PdP2S6 (space group C2), sheet, thickness of 2 layers
functional: DFT-LDA
remark: doubtful
electron effective mass m*: 0.64 m₀

Cs2SiH2F4 (space group C2/m)
functional: r2SCAN-L
electron effective mass m*: 0.78 m₀

In2Al3As5 (space group Cm)
functional: GGA-PBEsol
electron effective mass m*: 0.06 m₀

cesium aluminum selenide CsAlSe2 (space group Ama2)
functional: r²SCAN
electron effective mass m*: 0.33 m₀

sodium thallium aluminum fluoride NaTl2AlF6 (space group Fm-3m)
functional: vdW-DF3-opt2
electron effective mass m*: 0.49 m₀

Hf2SSe3 (space group Pmn2_1), sheet, thickness of 3 layers
functional: optB88-vdW
electron effective mass m*: 0.36 m₀

Al5GaSi6P6 (space group Cm)
functional: r2SCAN+D4
remark: doubtful
electron effective mass m*: 0.32 m₀

Sc2MoO6 (space group P42/mnm)
functional: GGA-PBEsol
remark: doubtful: two programs disagree under PBEsol
electron effective mass m*: 4.14 m₀

calcium indium lead bromide CaIn2PbBr6 (space group R3)
functional: r²SCAN
electron effective mass m*: 1.16 m₀

yttrium scandium indium nitride Y2ScInN4 (space group Pmm2)
functional: GGA-PBEsol
electron effective mass m*: 0.25 m₀

W2SeTe3 (space group Pmc21)
functional: HSE12s
electron effective mass m*: 0.46 m₀

lanthanum yttrium oxide La7YO12 (space group Pm)
functional: r²SCAN
electron effective mass m*: 0.86 m₀

SnZnSeTe (space group P6_3mc)
functional: optB86b-vdW+U
remark: doubtful
electron effective mass m*: 0.48 m₀

potassium gold chloride K5AuCl4 (space group C2/m)
functional: r2SCAN+D3(BJ)+SOC
electron effective mass m*: 0.94 m₀

Cs2CaCl2IBr (space group Cmcm)
functional: AM05
electron effective mass m*: 0.36 m₀

Sr4AsPClBr (space group P2/m)
functional: GLLB-SC
remark: doubtful
electron effective mass m*: 0.51 m₀

molybdenum telluride MoTe2 (space group P-6m2), sheet, thickness of 2 layers
functional: OFR2
remark: doubtful
electron effective mass m*: 0.55 m₀

potassium sodium palladium sulfide KNaPdS2 (space group Cmc2_1)
functional: r2SCAN+D3(BJ)+SOC
electron effective mass m*: 0.75 m₀

Cd4HgS2Se3 (space group Cm)
functional: AK13
electron effective mass m*: 0.21 m₀

In3Ga3S2Te4 (space group Cm), sheet, 1 layer
functional: r2SCAN+D3(BJ)
electron effective mass m*: 0.31 m₀

Rb3RhCl5F (space group Cm)
functional: r²SCAN
remark: doubtful
electron effective mass m*: 2.09 m₀

BaSeP2O8 (space group C2/m)
functional: GGA-PBEsol
remark: doubtful
electron effective mass m*: 1.00 m₀

Mg5CdSSe5 (space group P31m)
functional: r²SCAN
electron effective mass m*: 0.22 m₀

beryllium copper gallium selenide BeCuGaSe3 (space group Cm)
functional: GGA-PBEsol
electron effective mass m*: 0.11 m₀